atomic H adsorbed on Al/Cu-terminated η2-CuAl(001) (axes b < c < a) by r2SCAN+rVV10//rev-vdW-DF2 (remark: the same calculation in rev-vdW-DF2 missed its lab check) => formation energy w.r.t. H2 gas -0.19 eV
Sr-Hf co-doped wurtzite AlN with 4.17% Sr and 4.17% Hf on the cation sites, fully relaxed, one Al44Sr2Hf2N48 SQS, lowest unconstrained polarization switching pathway found for 48 f.u. by r2SCAN+rVV10 => V‡ per cation site 22.12 Å^3, c/a at the transition state 1.604, calculated E_gap (at the transition state) 3.3 eV
amorphous GaZnO_x (Ga/Zn = 1/5), O vacancy holding one H (charge 0; as H on metal; the missing O was bonded to 1 Ga and 3 Zn; nearest metals Zn at 1.6 Å, Ga at 1.9 Å, Zn at 2.3 Å, Zn at 2.3 Å and Ga at 3.2 Å) by DFT (r2SCAN) (remark: not checked against measurements; a learned potential made the glass; it may ionize in a larger cell; this form is never the stable one in HSE06) => standard deviation of the full EPR spectrum due to In, Ga and H hyperfine splittings 103.3 mT, standard deviation of the full EPR spectrum due to In, Ga and H hyperfine splittings excluding the largest-contributing nucleus 4.2 mT, spin participation ratio (as a fraction of a cell of about 150 atoms) 0.040
amorphous multicomponent oxide with In, Ga and Zn cations in a mole ratio of 1:4:1, In atom (bonded to 5 O; 3.37 Å from the defect) at interstitial H (charge -1; as H on metal; nearest metals In at 1.9 Å, Ga at 1.9 Å, Zn at 2.6 Å, Ga at 2.8 Å and Zn at 3.1 Å) by HSE06 on r2SCAN geometries (remark: such values missed their lab check, which had only other elements; a learned potential made the glass; usually not the lowest form at this charge; includes a lasting rearrangement of the glass) => ¹¹⁵In quadrupolar coupling constant C_Q -166 MHz
bare (0001) surface of α-Al2O3, band of the symmetric C-H stretch of CH3 bonded to Si (2 modes per cell) at the reacting site after the step SiMe2(NMe2)2 → SiMe2(NMe2)* + NMe2*, cell covering 1.4 square nanometres by r2SCAN+rVV10 (remark: such values missed their lab check in r2SCAN+rVV10; other bonds also changed, which the equation doesn't show; the product may have lower forms) => intensity-weighted mean harmonic frequency 2989 cm-1, anharmonic wavenumber ν̃_anh (Morse approximation) 2861 cm-1, harmonic wavenumber ν̃ of the deuterated analogue (D instead of H) 2147 cm-1
metal-ferroelectric-metal stack of (001)-oriented P4mm PbTiO3 and Ag(001) electrodes at zero bias, 16-cation-layer film, bottom/top termination TiO2/PbO, fcc-Ag strained to the film lattice, abrupt monodomain model, upward polarization obtained by spontaneous switching of the downward state by RPBE on r2SCAN+rVV10 geometries (remark: the same calculation in HSE06 missed its lab check; the electrode is strained by up to 5.0%; sensitive to the k-mesh; a band edge is near the Fermi level in r2SCAN+rVV10, so carriers may spill into the film) => conduction-band offset from the electrode Fermi level (P away from the interface) 0.93 eV, electron Schottky barrier height with polarization pointing toward the interface 0.08 eV, p-type SBH (polarization away from the interface) 0.80 eV, EF − EV at the interface that the polarisation points towards 1.65 eV
Ti3AlC(001)/m-HfO2(001)/Ti3AlC(001) MIM structure, added Cl atom (bonded to 1 Ti at 2.43 Å and 3 Hf at 2.43 to 2.95 Å; 2.2 Å into the monoclinic HfO2(001) from the electrode's outer plane) at Cl on O's site (2.2 Å into the monoclinic HfO2(001) from the electrode's outer plane) in a stack by r2SCAN ΔSCF (remark: atoms' shifts narrowly missed their lab check; one small model of the interface; the stack's own moments are left out; the oxide's binding energies are probably too high) => Cl 2p3/2 BE (vs. EF, calibrated to one measured line) 200.37 eV
OH-terminated α-cristobalite SiO2(101) with 4.9 single Si-OH groups per nm², band of the O-H stretch of OH bonded to Mo (one mode per cell) at the reacting site after the step O-MoCl3(OH)* + H2O → O-MoCl2(OH)2* + HCl (earlier: MoCl5 binds at O-H and loses Cl as HCl, then H2O replaces the grafted group's Cl with OH, releasing HCl), cell covering 1.6 square nanometres by DFT (PBEsol) (remark: the product may have lower forms) => d_avg of the bonds involved in the stretching mode 0.980 angstrom
aqueous oxidation of the Si-As bond of SiH2(OH)-AsH2 (a cluster model of arsenic-doped silicon) by peracetic acid with HF, 3 additional explicit water molecules, 1 M preassociated etchant, stepwise oxidation by LC-ωPBE-D3(BJ)/SMD//B3LYP-D4 (remark: this method missed its lab check) => Gibbs free energy barrier at 25 °C (largest rise from the reactants or any preceding minimum) 98.0 kJ mol⁻¹, lg(k/s⁻¹) per bond from Eyring theory at 25 °C and c(preassociated etchant) = 1 mol/L -4.4
β-Ga2O3(010), hydroxylated, terminal OH 5.8 nm⁻², bridging OH 5.8 nm⁻², reaction O-H* + In(NMe2)3 → O-In(NMe2)2* + HNMe2 (first ligand exchange), cell cross-section 1.37 nm² parallel to the surface by r2SCAN+rVV10 => qB(reacting H, TS) 0.57 e, qB(reacting In, TS) 1.70 e, qB(reacting N, TS) -1.18 e
cluster of 4 Bi atoms on a MoTe2 monolayer, energetically best mounded or standing shape by r2SCAN+rVV10 => shortest Bi-Bi internuclear distance in the cluster 2.98 angstrom, shortest distance to a surface Te atom 4.01 angstrom, net Bader charge of the cluster 0.10 e, Hirshfeld-partitioned net spin moment on the supported cluster 0.0 μB, E_adh, frozen free-cluster reference (positive = bound) 0.69 eV
amorphous multicomponent oxide with In, Ga and Zn cations in a mole ratio of 1:1:2, Zn atom (bonded to 4 O; 3.04 Å from the defect) at interstitial H (charge -1; as a hydroxyl; nearest metals Zn at 2.5 Å, Zn at 2.6 Å, Ga at 2.7 Å, In at 2.9 Å and Zn at 3.0 Å) by HSE06 on r2SCAN geometries (remark: such values missed their lab check; a learned potential made the glass; metals trap two of the electrons, and in HSE06 such forms are almost never as stable as charge +1; includes a lasting rearrangement of the glass) => C_Q (e²qQ/h) of ⁶⁷Zn -19.4 MHz
bare (110) face of InAs, surface As atom (bonded to 3 In, and to Al of the adsorbate; 0.2 Å below the adsorbate-free surface's top heavy atom; one of 2 alike) beside the adsorbed product of the step AlMe3 → AlMe2* + Me*, adsorbed at a surface density of 0.64 × 10¹⁴ per cm² by r2SCAN on r2SCAN+rVV10 geometries (remark: the product may have lower forms) => Q_Bader of As (ground state) -1.07 e, net Bader charge of the core-ionized arsenic atom, core-hole charge included -1.00 e, peak-to-peak variation of the initial-state arsenic 3d5/2 shift among like atoms 0.21 eV
HCOOH adsorbed on Si(111), with one Cl on each top Si atom, coverage 0.87 per nm², intact by r2SCAN+rVV10 => surface deformation energy 0.00 eV, adsorbate contribution to the deformation energy 0.00 eV, interaction term of the adsorption energy, with adsorbate and surface in their deformed geometries -0.23 eV, nonlocal dispersion component of E_ads -0.11 eV, ΔZPVE upon adsorption 0.02 eV, highest adsorbate harmonic frequency 3649 cm-1
monoclinic HfO2 (P21/c), La on Hf's site next to W on Hf's site, charge -2, spin 3/2, about C1 symmetry, nucleus: Hf with 7 O at 2.03 to 2.27 Å, 3.35 Å from the atom with the most spin by r2SCAN on HSE06 geometries (remark: hardly checked against measurements for such a metal; the isotropic part lacks core polarization) => isotropic component of the ¹⁷⁷Hf hyperfine tensor 5.33 MHz, ¹⁷⁷Hf dipolar HFC A_dip (A∥ = A_iso + 2A_dip) -0.22 MHz
Si0.5Ge0.5(100) (2×1), H-capped on every dimer atom, with 3.3 nm⁻² of extra O added, recoil ejection of SiO from the surface, one trajectory at a recoil energy of 14.81 eV, collective outward-normal kick to SiO including bridging ligands, 3 Si-Ge and 1 O-Si surface bonds, Si 3.54 Å below the highest atom, 1.22 nm² cell, 0 K by r2SCAN molecular dynamics => potential energy change at 6.86 fs 2.47 eV, potential energy change at 14.94 fs 4.15 eV, potential energy change at 23.72 fs 5.34 eV, potential energy change at 34.13 fs 7.18 eV, potential energy change at 46.13 fs 7.26 eV, potential energy change at 56.53 fs 8.63 eV
aqueous conversion of [Ce(H3SiO4)2(OH)(H2O)4] (distorted capped trigonal prismatic, doublet, ligand bound by 2 O, protonated at O ×6) to [Ce(H2SiO4)(H3SiO4)(H2O)5] (dodecahedral, doublet, ligand bound by 3 O, protonated at O ×5), balanced by liquid water; ligand, in any protonation state: silicate by PBE0-D3(BJ)/SMD//B3LYP-D4 with no outer waters (remark: not checked against measurements) => change in standard Gibbs free energy at 25 °C 17.2 kJ mol⁻¹
SiO2/4H-SiC(11-20) stack, added Si atom (bonded to 3 C at 1.88 to 1.95 Å and 1 Si at 2.58 Å; 2.6 Å into the 4H-SiC from the interface) at Si on C's site (charge +2; 2.6 Å into the 4H-SiC from the interface) in a stack by PBEsol ΔSCF on HSE06 geometries (remark: atoms' shifts narrowly missed their lab check; one small model of the interface; includes a wider rearrangement of the stack; atoms move off their sites; the frozen core made Si's shifts 12% too large in test molecules; not converged with the cell's size) => Si 2p CLS vs. the mean BE inside defect-free 4H-SiC 0.41 eV, initial-state contribution to the Si 2p core-level shift relative to the mean line position inside defect-free 4H-SiC 0.83 eV
the reaction Cu(CH3N(CH2)CH2CH(CH3)O)(dmap)* → Cu(dmap)* + CH3N(CH2)CH2CH(CH3)O* on Al/Cu-terminated θ-CuAl2(101), dmap: 1-dimethylamino-2-propoxide by harmonic transition-state theory on optB88-vdW//rev-vdW-DF2 (remark: the same calculation in rev-vdW-DF2 missed its lab check on barriers; the surface itself rearranges; no saddle was found on the path) => log10 of the site-normalized backward rate constant in s⁻¹ at unit coverages, 300 °C 3.5
the gas-phase reaction Hf(CH3)2Cp2 + SiCl(OSiH3)3 → Hf(CH3)2CpCl + Si(OSiH3)3(cyclo[CHCHCHCHCH]), second reactant: a molecular model of a chloride; surface modeled: silica by ωB97M-V//ωB97X-D3(BJ) (remark: not checked against measurements) => ΔH of reaction at 298 K 56.1 kJ mol⁻¹, ΔrG(100 °C, 1 bar) 47.8 kJ mol⁻¹, ΔrG(200 °C, 1 bar) 45.3 kJ mol⁻¹, ΔrG(300 °C, 1 bar) 42.7 kJ mol⁻¹, ΔrG(400 °C, 1 bar) 40.0 kJ mol⁻¹
amorphous multicomponent oxide with In, Ga and Zn cations in a mole ratio of 2:1:3, O atom (bonded to 1 Ga and 2 Zn; 3.19 Å from the defect) at an O vacancy (charge +2; the missing O was bonded to 2 In and 2 Zn; nearest metals In at 2.4 Å, In at 2.4 Å, Zn at 2.6 Å, Zn at 3.4 Å and Zn at 3.5 Å) by LAK on r2SCAN geometries (remark: such values missed their lab check; a learned potential made the glass) => ¹⁷O NMR quadrupolar coupling parameter C_Q 1.89 MHz
WSi2, step along [1-11] on the (110) surface, C11b structure, unreconstructed, one layer high by r2SCAN+rVV10 on rescaled PBEsol geometries (remark: not checked against measurements; not resolved from the numerical error) => inverse-square step repulsion constant A (A/w² contribution to the step energy per length at separation w) -53 meV Å
amorphous In-Ga-Zn oxide (In:Ga:Zn = 3:2:1), O atom (neighbours In at 2.09 Å (which has 6 O), In at 2.12 Å (6 O), In at 2.32 Å (6 O), In at 2.33 Å (5 O)), defect-free, quenched sample 8, 1 eV broadening, energy scale calibrated to ZnO's measured peak by LAK with a full core hole on r2SCAN geometries (remark: such values missed their lab check; a learned potential made the glass) => E_onset (O K-edge, σ = 0.25 Mb) 531.39 eV, centre of gravity of the oxygen K-edge X-ray absorption spectrum over 528–548 eV 538.12 eV, position of the 1st of 3 absorption peaks at the O K edge 533.3 eV, E_peak (O K-edge XAS, 2nd of 3 peaks) 538.7 eV, oxygen K-edge NEXAFS peak position (3rd peak out of 3) 543.9 eV
HfO2/SiO2 on strained Si0.5Ge0.5(001) with the in-plane lattice constant of Si, Si atom (bonded to 3 Ge at 2.36 to 2.38 Å and 1 Si at 2.38 Å; 5.5 Å from the defect's centre; 6.0 Å into the Si0.5Ge0.5 from the Si0.5Ge0.5/SiO2 interface at the channel's upper face) at interstitial H (charge +1; 8.1 Å into the Si0.5Ge0.5 from the Si0.5Ge0.5/SiO2 interface at the channel's lower face) in a stack by r2SCAN ΔSCF on HSE06 geometries (remark: atoms' shifts narrowly missed their lab check; one small model of the interface; the alloy is an ordered stand-in; includes a wider rearrangement of the stack; atoms move off their sites; the frozen core made Si's shifts 12% too large in test molecules) => change in the same atom's Si 2p binding energy on introducing the defect 0.20 eV